Computed values

P3̅m1 HfS<sub>2</sub> with Br at 6.2×10²⁰ cm⁻³ on 2.08% of S sites, bulk layered host at its undoped r2SCAN+rVV10 lattice constants, regularly spaced neutral dopants, without spin-orbit effects
functional: TASK on r2SCAN+rVV10 geometries
remark: the same calculation in HSE06 missed its lab check
optical effective mass (undoped host with as many electrons in rigid bands): 0.707 m_e
unscreened plasma energy (undoped host with as many electrons in rigid bands): 1.10 eV

a-SiCN:H with 21 at.% H (modeled as Si<sub>46</sub>N<sub>32</sub>C<sub>26</sub>H<sub>28</sub>), reaction Si-C + H2 → Si-H + H-C of one molecule with one Si-C bond, local environment of one typical 1.96 Å bond: 3 N and 1 C around the attacked Si, 4 Si around the leaving C, whose remaining bonds make 111°, 122° and 127° with that bond
functional: r2SCAN on r2SCAN+rVV10 geometries
remark: barely checked against measurements; the glass is a bond-switching model; other bonds change too; this glass's gap and easiest reactions may be those of defects; probably about 0.2 eV too low, to judge by coupled cluster on molecules
transition-state energy (relative to the free gas and the empty glass): 2.59 eV
activation barrier (from the molecule's lowest state beside the bond): 2.39 eV

w-aluminium nitride, nearest-neighbor H<sub>i</sub>–Hf<sub>Al</sub> pair, charge +1, spin 1/2, about Cs symmetry, nucleus: N with 4 Al at 1.89 to 1.90 Å, 2.29 Å from the atom with the most spin
functional: HSE
remark: this charge is never the stable one
isotropic ¹⁴N hyperfine coupling a: 8.29 MHz
axial ¹⁴N hyperfine coupling b (A∥ = a + 2b): 3.59 MHz
quadrupole coupling eQVzz/h of ¹⁴N: -0.10 MHz
field-gradient asymmetry η: 0.05
net spin on the atom (in its Voronoi cell): 0.065 electrons
net s spin on the atom (in its PAW sphere): 0.004 electrons

adsorbed O<sub>3</sub> on Ge(111):H with every surface Ge site bearing one H, associative (non-dissociative) adsorption at 0.80 nm⁻²
functional: r2SCAN+rVV10
remark: at best metastable, as a reacted form is lower in r2SCAN+rVV10
shortest bond from adsorbate O to surface Ge: 1.93 Å
largest change in O-O bond length on adsorption: 0.285 Å